Simulation summary

At the DFT (r2SCAN) level, CaCr2S4 (space group Pnma) shows a calculated density of 3.60 g/cc, an E_hull (compound itself excluded from the hull) of -7 meV/atom and an atomization energy per atom of 4.44 eV per atom.